Computed values

| formula | symmetry | system | functional | remark | result |
|---|---|---|---|---|---|
| Ga$_{5}$AlAs$_{5}$P | P3m1, #156 | - | DFT-PBEsol | - | m$_{h}$* (harmonic average over directions) 0.133 m0; G$_{VRH}$ 43.27 GPa; Young's modulus (Voigt–Reuss–Hill average) 108.2 GPa; elastic constant C$_{11}$ 135.7 GPa; elastic constant C$_{12}$ 47.04 GPa |
| Hf$_{2}$GeO$_{6}$ | Immm, #71 | - | DFT-PBEsol | doubtful | m$_{h}$* (harmonic average over directions) 1.009 m0 |
| NbVO$_{5}$ | Cm, #8 | under biaxial strain of -1.2% in the (001) plane | DFT (r2SCAN) | doubtful | m$_{h}$* (harmonic average over directions) 2.249 m0 |
| NaNbO3 | R3m | +0.8% uniaxial strain along [0001] | DFT-PBEsol | doubtful | m$_{h}$* (harmonic average over directions) 1.626 m0 |
| Ga4Se3S | - | sheet | DFT-PBEsol | doubtful | m$_{h}$* (harmonic average over directions) 3.415 m0 |
| TlGeI$_{3}$ | R3m, #160 | uniaxially strained by +1.6% along [0001], zero transverse strain | DFT (LDA) | - | m$_{h}$* (harmonic average over directions) 0.286 m0 |
| Al$_{4}$Te$_{2}$SeS | Pm, #6 | +1% biaxial strain parallel to (100), zero out-of-plane strain | DFT (LDA) | - | m$_{h}$* (harmonic average over directions) 1.540 m0 |
| Ba2NF | P-3m1 | - | GLLB-SC | doubtful | m$_{h}$* (harmonic average over directions) 2.523 m0 |
| Li$_{8}$PbO$_{6}$ | R$\bar{3}$, #148 | under biaxial strain of -1% in the (11$\bar{2}$0) plane | DFT-PBEsol | doubtful | m$_{h}$* (harmonic average over directions) 1.487 m0 |
| Ba$_{2}$ZrSnO$_{6}$ | Fm$\bar{3}$m, #225 | - | DFT-PBEsol | doubtful | m$_{h}$* (harmonic average over directions) 1.186 m0 |
| cubic AgNbO$_{3}$ | - | - | DFT (r2SCAN) | - | m$_{h}$* (harmonic average over directions) 1.581 m0 |
| Ag$_{2}$VNbO$_{6}$ | R3, #146 | - | optB88-vdW | doubtful | m$_{h}$* (harmonic average over directions) 2.367 m0 |
| Ba$_{2}$BiSbO$_{6}$ | Fm$\bar{3}$m, #225 | under biaxial strain of -1.2% in the (001) plane | DFT-PBE | - | m$_{h}$* (harmonic average over directions) 0.663 m0; strain energy 4.270 meV atom⁻¹; average in-plane stress (σ$_{xx}$ + σ$_{yy}$)/2 (tensile > 0) -3.355 GPa |
| In$_{2}$Al$_{3}$P$_{2}$As$_{3}$ | R3m, #160 | under biaxial strain of -1.5% in the (11$\bar{2}$0) plane | RPBE | - | m$_{h}$* (harmonic average over directions) 0.229 m0; strain energy 4.587 meV atom⁻¹; average in-plane stress (σ$_{xx}$ + σ$_{yy}$)/2 (tensile > 0) -1.979 GPa |
| Ga4Al4P7As | P3m1 | -1% uniaxial strain along [0001] | GLLB-SC | - | m$_{h}$* (harmonic average over directions) 0.320 m0 |
| In$_{2}$GaBAs$_{4}$ | I$\bar{4}$, #82 | under biaxial strain of -1% in the (100) plane | AM05 | - | m$_{h}$* (harmonic average over directions) 0.103 m0 |